First-principles data

SiCl3 adsorbed on Si-terminated tetragonal MoSi2(112) precovered with 12.1 O per nm², 1.24 nm² cell / RPBE//rev-vdW-DF2 (remark: the same calculation in rev-vdW-DF2 missed its lab check on clean surfaces; the surface itself rearranges; the layer rearranges into a lower form than its reference; an adsorbed state may be short-lived; may include a further rebuilding of the surface) / shift in adsorption energy vs. the clean surface (positive if weaker): 0.86 eV
Mo(N(CH3)2)4 adsorbed on Mo(110) precovered with 14.3 Si per nm², 1.75 nm² cell / r2SCAN+rVV10//rev-vdW-DF2 (remark: the same calculation in rev-vdW-DF2 missed its lab check on clean surfaces; includes a transfer of charge that depends on the cell, and is probably overstated; an adsorbed state may be short-lived; it binds differently on the clean surface) / shift in adsorption energy vs. the clean surface (positive if weaker): 2.86 eV
SiH3N(CH3)2 adsorbed on Ni-terminated δ-Ni2Si(100) (axes b < a < c) precovered with 1.3 iPr-amd per nm², 1.57 nm² cell, iPr-amd: N,N'-diisopropylacetamidinate / RPBE//rev-vdW-DF2 (remark: the same calculation in rev-vdW-DF2 missed its lab check on clean surfaces; the surface itself rearranges; the layer rearranges into a higher form than its reference, and a lower one may exist; an adsorbed state may be short-lived; it may split as it lands; the clean surface's cell may differ in width) / shift in adsorption energy vs. the clean surface (positive if weaker): 0.60 eV
Al(C₂H₅)₃* on Al-terminated θ-CuAl₂(001) precovered by C₂H₅* at 6.2 nm⁻², 1.46 nm² cell / RPBE//rev-vdW-DF2 (remark: the same calculation in rev-vdW-DF2 missed its lab check on clean surfaces; the surface itself rearranges; it binds differently on the clean surface) / shift in adsorption energy vs. the clean surface (positive if weaker): 0.38 eV
chd adsorbed on Ru(0001) precovered with 2.9 tmm per nm², 1.02 nm² cell, chd: 1,3-cyclohexadiene, tmm: trimethylenemethane / optB88-vdW//rev-vdW-DF2 (remark: the same calculation in rev-vdW-DF2 missed its lab check on clean surfaces; it binds differently on the clean surface) / shift in adsorption energy vs. the clean surface (positive if weaker): 1.74 eV
Ni(Me-amd)2 adsorbed on Al/Ni-terminated NiAl(110) precovered with 21.9 Ni per nm², 1.64 nm² cell, Me-amd: N,N'-dimethylacetamidinate / optB88-vdW//rev-vdW-DF2 (remark: the same calculation in rev-vdW-DF2 missed its lab check on clean surfaces; the surface itself rearranges; the program warned about an electronic state; it binds differently on the clean surface) / shift in adsorption energy vs. the clean surface (positive if weaker): -0.52 eV
SiH3N(CH3)2 adsorbed on Si-terminated IrSi(011) (axes b < a < c) precovered with 3.8 PF3 per nm², 1.57 nm² cell / r2SCAN+rVV10//rev-vdW-DF2 (remark: the same calculation in rev-vdW-DF2 missed its lab check on clean surfaces; a pose with a barely broken bond is lower; an adsorbed state may be short-lived; it may split as it lands) / shift in adsorption energy vs. the clean surface (positive if weaker): 0.83 eV
H2 adsorbed on Rh(111) precovered with 13.9 H per nm², 1.01 nm² cell / rev-vdW-DF2 (remark: this method missed its lab check on clean surfaces; it may split as it lands) / shift in adsorption energy vs. the clean surface (positive if weaker): 0.27 eV
Ir(MeCp)(cod) adsorbed on Ir(111) precovered with 1.2 (MeCp) per nm², 1.61 nm² cell, cod: 1,5-cyclooctadiene / optB88-vdW//rev-vdW-DF2 (remark: the same calculation in rev-vdW-DF2 missed its lab check on clean surfaces; it binds differently on the clean surface) / shift in adsorption energy vs. the clean surface (positive if weaker): -0.03 eV
atomic H adsorbed on Si-terminated CoSi2(111) precovered with 4.0 (Cp) per nm², 1.49 nm² cell / r2SCAN+rVV10//rev-vdW-DF2 (remark: the same calculation in rev-vdW-DF2 missed its lab check on clean surfaces; the clean surface's cell may differ in width) / shift in adsorption energy vs. the clean surface (positive if weaker): -0.07 eV
SiH2Cl2 adsorbed on Si-terminated C54-TiSi2(111) precovered with 10.3 Cl per nm², 1.36 nm² cell / optB88-vdW//rev-vdW-DF2 (remark: the same calculation in rev-vdW-DF2 missed its lab check on clean surfaces; the surface itself rearranges; the layer rearranges into a lower form than its reference; an adsorbed state may be short-lived; the layer has a lower arrangement that the search missed; may include a further rebuilding of the surface; it binds differently on the clean surface) / shift in adsorption energy vs. the clean surface (positive if weaker): 0.03 eV